Computed values

aluminum tantalum oxide AlTaO₄ (No. 65) by DFT-HSE06 → theoretical VBM–CBM gap 3.49 eV
Ca11Co8PdGe12O48 (C2) by r2SCAN+U → volume per atom 11.7 A^3/atom
Na7GdBe8AlO4(AsO4)7 (C2) by DFT-r2SCAN → shear modulus of elasticity 40 GPa, modulus of elasticity 100 GPa
hafnium osmium silicide Hf₂Os₃Si (No. 194) by DFT-r2SCAN → K_0 258 GPa
Sn (0001) (No. 191) by r2SCAN+rVV10 → vacuum work function 4.25 eV; vs experimental value: Sn (β (white), I41/amd): work function = 4.42 eV (photoelectric)
cobalt gallium aluminum oxide CoGaAl₂O₆ (No. 146), (101̄4) surface plane, ISPIN = 1 by DFT-r2SCAN (remark: may be polar) → γ_surf 2.19 J/m^2
FeCoSn (P21/m) by DFT-r2SCAN → heat of formation 0.15 eV per atom
K₃Au₂In₅ intermetallic (No. 72), interstitial hydrogen by DFT-r2SCAN (remark: in a cell of 20 atoms) → H binding energy (one added atom) -0.12 eV, lattice volume expansion due to a single hydrogen interstitial -2.0 Å³
zinc beryllium telluride ZnBe₃Te₄ (No. 121) by DFT-HSE06 → theoretical VBM–CBM gap 2.73 eV
Ti₂MoTc₂ intermetallic (No. 166) by DFT-r2SCAN → volume per atom 15.0 A^3/atom
GaSiTe (0001) (No. 166) by r2SCAN+rVV10 → γ_surf 0.13 J/m^2
VSbO₅ (No. 19), neutral oxygen monovacancy, μ_O at the O-rich limit by DFT-r2SCAN → E_form 2.76 eV